DFT results

Crystal & Space group & Method & Result \\
\hline
PbHfS3 (0 0 1) surface & No. 62 & r2SCAN+rVV10 & ionization energy 5.84 eV \\
Li24Nb7VO32 & No. 160 & r²SCAN & compression modulus 103 GPa \\